Calculated properties

tetragonal (P42/nmc) Hf0.5Zr0.5O2 with N on 6.25% of the anion sites and compensating vacancies on 3.12% of the O sites, stress-free, one quasi-random Hf16Zr16O58N4 cell; r²SCAN+rVV10 (remark: this method missed its lab check); energy relative to the polar Pca21 phase 9.9 meV per formula unit
H-covered Si(001)-2×1, band of the bend of GeH bonded to Ge and two Si (4 modes per cell) at the reacting site after the step H* + H* → H2(g) (with one atom from each of two neighbouring top atoms that aren't dimerised (GeH-H and GeH-H); each site atom also has an outer H), 2.4 nm² cell; PBEsol (remark: the product may have lower forms); harmonic wavenumber (intensity-weighted mean) 543 cm-1
3C-SiC (F-43m), Ti on Si's site; HSE06 (remark: this method missed its lab check); only stable charge 0.00 e
bare Cu(111) versus methylated amorphous SiO2 (a model of SiOCH), with 2.8 Si-CH3 and 1.4 OH per nm², initial uptake of bis(ethylcyclopentadienyl)ruthenium after the inhibitor (dimethylamino)dimethyl(3,3,3-trifluoropropyl)silane (100 Pa; a full layer wherever it stays), precursor at 10 Pa; transition-state theory on r²SCAN+rVV10 (no better than guessing on published processes) (remark: this method missed its lab check on sticking probabilities; first steps on ideal surfaces, not a film's selectivity; one patch of a glass that a learned potential made; the limits are for a further step that takes 1 s or no time; the slab may have a lower form; this approach missed its lab check on selectivity; uptake on Cu(111) may be too high; uptake on SiOCH may be too high); lower limit of log10 of the uptake rate on Cu(111) over that on SiOCH (150 °C) 26.8; upper limit of log10 of the uptake rate on Cu(111) over that on SiOCH (150 °C) 29.2
MgO, vacant Mg site (Va_Mg), charge +2, spin 2, about D4h symmetry, nucleus: O with 6 Mg at 2.06 to 2.14 Å, 2.95 Å from the atom with the most spin, mean of 8 alike; PBEsol on HSE06 geometries (remark: HSE06, which gave the structure, may spread the hole too far; not a gapped ground state in this method); isotropic ¹⁷O hyperfine coupling a -0.21 MHz; axial ¹⁷O hyperfine coupling b (A∥ = a + 2b) -1.48 MHz; quadrupole coupling eQVzz/h of ¹⁷O -0.58 MHz; net spin on the atom (in its Voronoi cell) 0.041 electrons
amorphous SiO2 surface with an OH density of 4.1 nm⁻², reaction [C11H19O2]* + HfCl4 → Cl* + [C11H19O2]HfCl3 at a full inhibitor layer of 2,2,6,6-tetramethyl-3,5-heptanedione (enol) (bound by Hthd + OH* → C11H19O2* + H2O; 1.4 per nm²), 1.45 nm² supercell, gas pressure 10 Pa; transition-state theory on r²SCAN+rVV10 (remark: not checked against measurements; an unconfirmed saddle; one patch of a glass that a learned potential made; the reference layer relaxed to a lower form; the slab has a lower form; with estimated vibrations); log10 of the net rate per site in s⁻¹, ignoring competing reactions (150 °C) -16.9; log10 of the net rate per site in s⁻¹, ignoring competing reactions (250 °C) -13.9; log10 of the net rate per site in s⁻¹, ignoring competing reactions (350 °C) -11.8
BiPd (P63/mmc, hexagonal); LAK (remark: not checked against measurements); product ρλ of resistivity and mean free path (constant mean free path, along a) 9.92 ×10⁻¹⁶ Ω m²; product ρλ of resistivity and mean free path (constant mean free path, along c) 11.8 ×10⁻¹⁶ Ω m²; product ρλ of resistivity and mean free path (constant mean free path, averaged over directions) 10.5 ×10⁻¹⁶ Ω m²
gaseous MnI(CO)5⁺, doublet, cation of: pentacarbonyliodomanganese; ωB97M-V//ωB97X-D3(BJ); electronic energy of the sextet relative to the doublet 0.21 eV
Si3Ge (P-4m2) with a substitutional Ga concentration of 7.5×10²⁰/cm³ (6.25% of Ge lattice sites), ordered alloy, periodically repeated neutral dopants, lattice constants fixed at the undoped r2SCAN values, no SOC; HSE06 on r²SCAN geometries (remark: not checked against measurements); Fermi level below the valence band edge (undoped host with as many holes in jellium) 0.295 eV
gas-phase dissociation ZrMeCl2⁻ → ZrMeCl⁻ + Cl; ωB97M-V//ωB97X-D3(BJ) (remark: not checked against measurements; a ground state's spin is unsure); dissociation energy at 0 K 5.40 eV
pristine α-Al2O3(0001), ordered monolayer of the sulfonic acid C18H38O3S (R-SO3H → RSO3* + H*, R = octadecyl, H* on a surface anion), grafting density 3.41 molecules/nm², 2 per simulation cell; BEEF-vdW on rev-vdW-DF2 geometries (remark: this kind of calculation missed its lab check; such changes were mostly too negative); change in work function on coating (the step in the vacuum level, with no band bending) -0.06 eV
hydrogen interstitial defect in a-In-Zn-O, In/Zn = 5/1, in charge state -1, bonded as H–O(In)2 with O–In distances 2.14, 2.15 Å, next O 1.56 Å from H; r2SCAN (remark: a learned potential made the glass; this method's wavenumbers just missed their lab check); harmonic O-H stretch wavenumber 2963 cm-1; O-H bond length 1.000 Å; Bader charge of H 0.62 e